{"compound": "wurtzite GaN", "space_group": "P6_3mc", "system": "gallium-site germanium neighboring a vacancy on the gallium sublattice, charge 0, spin 1, about C1 symmetry, nucleus: Ga with 4 N at 1.92 to 1.95 Å, 1.92 Å from the atom with the most spin, the higher in isotropic coupling's size of 2 such", "method": "HSE06", "remark": "the isotropic part lacks core polarization", "isotropic ⁶⁹Ga hyperfine coupling a [MHz]": -51.9, "axial ⁶⁹Ga hyperfine coupling b (A∥ = a + 2b) [MHz]": 0.58}